{"formula": "Pr-Zn compound PrZn2", "sg": "Imma", "xc": "r²SCAN", "relative width of the superconducting gap distribution on the Fermi surface (r2SCAN functional) [%]": 30, "ξ_clean (r²SCAN) [nm]": 60, "clean-limit London penetration depth (r2SCAN) [nm]": 69, "λ⟨ω²⟩ (r2SCAN) [meV²]": 114, "logarithmically averaged phonon energy ħω_log [meV]": 9.8}
{"formula": "Nb4C3O2", "sg": "C2/m", "xc": "r²SCAN", "relative width of the superconducting gap distribution on the Fermi surface (r2SCAN functional) [%]": 44, "ξ_clean (r²SCAN) [nm]": 92, "clean-limit London penetration depth (r2SCAN) [nm]": 70, "λ⟨ω²⟩ (r2SCAN) [meV²]": 966, "logarithmic average phonon frequency ω_log in r2SCAN [meV]": 29.8}
{"formula": "titanium niobium carbide TiNb2C3", "sg": "C2/m", "xc": "r²SCAN", "relative width of the superconducting gap distribution on the Fermi surface (r2SCAN functional) [%]": 29, "ξ_clean (r²SCAN) [nm]": 67, "clean-limit London penetration depth (r2SCAN) [nm]": 44, "λ⟨ω²⟩ (r2SCAN) [meV²]": 1349, "logarithmic average phonon frequency ω_log in r2SCAN [meV]": 33.2, "Bc(0 K) [mT]": 86}
{"formula": "TmRe2", "sg": "P63/mmc", "xc": "r²SCAN", "relative width of the superconducting gap distribution on the Fermi surface (r2SCAN functional) [%]": 60, "ξ_clean (r²SCAN) [nm]": 98, "clean-limit London penetration depth (r2SCAN) [nm]": 60, "λ⟨ω²⟩ (r2SCAN) [meV²]": 153, "logarithmic average phonon frequency ω_log in r2SCAN [meV]": 13.5, "Bc(0 K) [mT]": 43}
{"formula": "Y2PaRu2", "sg": "C2/c", "xc": "r²SCAN", "relative width of the superconducting gap distribution on the Fermi surface (r2SCAN functional) [%]": 37, "superconducting coherence length in the clean limit [nm]": 9, "clean-limit London penetration depth (r2SCAN) [nm]": 148, "λ⟨ω²⟩ (r2SCAN) [meV²]": 191, "logarithmic average phonon frequency ω_log in r2SCAN [meV]": 9.5}
{"formula": "holmium yttrium ruthenium boride HoYRu2B4", "sg": "Amm2", "xc": "r²SCAN", "relative width of the superconducting gap distribution on the Fermi surface (r2SCAN functional) [%]": 63, "ξ_clean (r²SCAN) [nm]": 15, "clean-limit London penetration depth (r2SCAN) [nm]": 180, "λ⟨ω²⟩ (r2SCAN) [meV²]": 1048, "logarithmic average phonon frequency ω_log in r2SCAN [meV]": 22.3, "Bc(0 K) [mT]": 92}
{"formula": "Sc-Tc compound ScTc2", "sg": "P63/mmc", "xc": "r²SCAN", "relative width of the superconducting gap distribution on the Fermi surface (r2SCAN functional) [%]": 51, "superconducting coherence length in the clean limit [nm]": 15, "clean-limit London penetration depth (r2SCAN) [nm]": 73, "λ⟨ω²⟩ (r2SCAN) [meV²]": 335, "logarithmic average phonon frequency ω_log in r2SCAN [meV]": 13.2}
{"formula": "PmPt2B2C", "sg": "I4/mmm", "xc": "r²SCAN", "relative width of the superconducting gap distribution on the Fermi surface (r2SCAN functional) [%]": 111, "ξ_clean (r²SCAN) [nm]": 483, "clean-limit London penetration depth (r2SCAN) [nm]": 68, "λ⟨ω²⟩ (r2SCAN) [meV²]": 790, "logarithmic average phonon frequency ω_log in r2SCAN [meV]": 24.5}
{"formula": "ZrNb2C3", "sg": "C2/m", "xc": "r²SCAN", "relative width of the superconducting gap distribution on the Fermi surface (r2SCAN functional) [%]": 23, "ξ_clean (r²SCAN) [nm]": 60, "clean-limit London penetration depth (r2SCAN) [nm]": 49, "λ⟨ω²⟩ (r2SCAN) [meV²]": 1256, "logarithmic average phonon frequency ω_log in r2SCAN [meV]": 28.6}
{"formula": "Zr5O2N", "sg": "C2/c", "xc": "r²SCAN", "relative width of the superconducting gap distribution on the Fermi surface (r2SCAN functional) [%]": 30, "ξ_clean (r²SCAN) [nm]": 161, "clean-limit London penetration depth (r2SCAN) [nm]": 124, "λ⟨ω²⟩ (r2SCAN) [meV²]": 451, "logarithmic average phonon frequency ω_log in r2SCAN [meV]": 25.0}
{"formula": "Zr-Nb-In compound Zr2Nb4In", "sg": "P4/nmm", "xc": "r²SCAN", "relative width of the superconducting gap distribution on the Fermi surface (r2SCAN functional) [%]": 55, "superconducting coherence length in the clean limit [nm]": 21, "clean-limit London penetration depth (r2SCAN) [nm]": 59, "λ⟨ω²⟩ (r2SCAN) [meV²]": 281, "logarithmic average phonon frequency ω_log in r2SCAN [meV]": 11.3}